First-principles data

r²SCAN+U+rVV10 predicts that CrF₃ (R3̄c) has an average volume per atom of 11.2 Å³ per atom.